PET-OMat-S (machine-learned potential) predicts that Pb substituting for Mg in Mg2Pt3Si in R-3m (1 in 8) has a ΔE_sub of 1.9 eV.
MACE-MPA-0 (machine-learned potential) gives Fe_Cu (next to 3 In and 6 Y) in YCuIn in P31m (substituted fraction x = 1/9) a ΔE_sub of 1.0 eV.
DFT-PBEsol gives Pt substituting for Pd in La2Ir3PdAl4 in P-4m2 (1 in 4) a ΔE_sub of -0.5 eV.
r2SCAN+rVV10 predicts that Cr_Nb in 2H-NbSe2 (substituted fraction x = 1/8) (remark: doubtful: the cells may be in different spin or electronic states, so their differences needn't come from the stated change) has a ΔE_sub of 0.9 eV.